First-principles data

Q: What does rev-vdW-DF2 give for Bi1 Ge2 S2 Sb1 Te3 (Cm)?
A: The cell volume per atom is 28.1 Å³/atom.

Task: estimate the DFT-r2SCAN result for Mg1 Pb4 Se5 (C2/m).
Answer: cell parameter a 7.388 Å, length of lattice vector b 4.257 Å and cell length c 17.78 Å

Task: estimate the r2SCAN+SOC result for Al9 Nb1 Ta1 W1 (Fmm2).
Answer: electronic DOS in a window of about ±0.4 eV centered on the Fermi energy 0.291 states/eV per atom

Task: estimate the DFT-PBEsol result for the (100) face of Br1 O4 Rb1 (Pnma) (d_slab = 9.4 Å).
Answer: electron affinity (EA) 3.87 eV